Simulation summary

Ta2WSeS5 [Cm] by r²SCAN+rVV10 → average Ta Bader charge 1.82 e, average W Bader charge 1.40 e, average Se Bader charge -0.67 e, average S Bader charge -0.88 e
RaAg2SnS4 [I222] by r²SCAN+rVV10 → DOS-weighted average of E − E_VBM over occupied S 3p states -3.38 eV
AtI [Cmcm] by r²SCAN+rVV10 → d_NN(At–I) 3.00 angstrom
Cs₄Fe₂O₅ [C2/c] by r²SCAN+U → heat of formation -1.66 eV/atom
Ca₂Ni₁₂As₇ [P-6] by DFT (r2SCAN) (remark: metallic, and in good metals electrons carry most of the heat) → Wiedemann–Franz estimate of the electron thermal conductivity in PBEsol at 300 K 8.4 W/(m·K), bulk-to-shear modulus ratio 3.19, P-wave velocity V_P 5.17 km/s, v_t 2.43 km/s, Debye sound velocity v_D 2.74 km/s, Debye temperature 341 K, minimum lattice contribution to the thermal conductivity 0.98 W/(m·K)
K₃NaBe₂H₈ [P-3m1] by r²SCAN shifted to the HSE06 gap → refractive index n (λ → ∞) 1.62, high-frequency dielectric constant 2.62, real part of the complex refractive index at 589 nm 1.65, long-wavelength refractive-index anisotropy 0.011, Δn(589 nm) 0.012, V-number 31
Th₃VN₆ [Cmc2₁] by DFT (r2SCAN) → atomic volume 15.7 Å³ per atom
Ge7Si9 [P1] by r²SCAN shifted to the HSE06 gap → refractive index n (λ → ∞) 3.49, high-frequency dielectric constant 12.2, real part of the complex refractive index at 589 nm 4.09, long-wavelength refractive-index anisotropy 0.005, Δn(589 nm) 0.017, E_onset (direct absorption, α = 1/μm) 2.32 eV
SbCNS3F6 [P-1] by r²SCAN+rVV10 → conduction-band effective mass 15.00 m_e
HfRh₆As₄ [P-6m2] by DFT (r2SCAN) → ε_2 at 0.5 eV excluding the intraband (Drude) term 51, ε_2 at 0.75 eV excluding the intraband (Drude) term 33, ε_2 at 1 eV excluding the intraband (Drude) term 21, ε_2 at 1.25 eV excluding the intraband (Drude) term 21, ε_2 at 1.5 eV excluding the intraband (Drude) term 21, ε_2 at 2 eV excluding the intraband (Drude) term 21
ZrIrAs [Imm2] by DFT (r2SCAN) → average atomic basin volume of zirconium from Bader analysis 13.5 Å³, average atomic basin volume of iridium from Bader analysis 21.1 Å³, average atomic basin volume of arsenic from Bader analysis 17.5 Å³
Rb₂U₃PuO₁₂ [R-3m] by hybrid DFT (HSE06) → calculated energy gap 3.21 eV
Tl2AgCo3F12 [R-3m] by hybrid DFT (HSE06) → calculated lowest direct bandgap 2.60 eV, calculated band gap with SOC 2.45 eV
ZrNi₄B₄ [P4₂/nmc] by DFT (r2SCAN) → ε_1 at 633 nm -0.78, imaginary dielectric function ε_2(633 nm) 24
V6CrRu [Cmmm] by DFT (r2SCAN) → d_NN(V–Cr) 2.52 angstrom, shortest V–V bond length 2.53 angstrom, d_NN(V–Ru) 2.57 angstrom
MgMnUO₆ [P4₂nm] by hybrid DFT (HSE06) → calculated lowest direct bandgap 2.97 eV, calculated band gap with SOC 2.69 eV
ScZr₂Ni₉ [R-3m] by DFT (r2SCAN) → electric field gradient V_zz at Sc 3.05 ×10²¹ V/m², Sc-site field-gradient asymmetry parameter 0.00, magnitude of C_Q(Sc) 16.2 MHz, position of the highest-frequency peak in the scandium NQR spectrum 3.48 MHz, electric field gradient V_zz at Zr 1.85 ×10²¹ V/m², Zr-site field-gradient asymmetry parameter 0.00
Au₅GaSb [P4/mmm] by DFT (r2SCAN) → atomic volume 19.6 Å³ per atom
NiPt2Sn4 [C2/m] by DFT (r2SCAN) → atomic volume 20.6 Å³ per atom
Cs₃Ce₃MnS₈ [R-3m] by r²SCAN+rVV10 → average atomic basin volume of cesium from Bader analysis 36.9 Å³, average atomic basin volume of cerium from Bader analysis 19.1 Å³, average atomic basin volume of manganese from Bader analysis 12.8 Å³, average atomic basin volume of sulfur from Bader analysis 32.7 Å³
K₂AgCr₂O₈·2H₂O [P-1] by DFT (r2SCAN) → heat of formation -1.52 eV/atom
W₃CrB₂ [Fmm2] by DFT (r2SCAN) → worst-axis ρ_0λ 14.6 ×10⁻¹⁶ Ω m², current spin polarization -2 %
Au₂F₅ [P-1] by DFT (r2SCAN) → electron DOS effective mass 2.7 m_e, electron effective density of states (Nc) at 300 K 1.1e+20 per cm³, energy offset of the next same-spin conduction band 0.48 eV, spin splitting between the conduction band edges 0.16 eV, m_h 2.3 m_e, hole DOS mass m_dh 1.9 m_e
SrLaRh₂N₂ [P-4m2] by DFT (r2SCAN) → ε_1 at 633 nm 2.4, imaginary dielectric function ε_2(633 nm) 8.3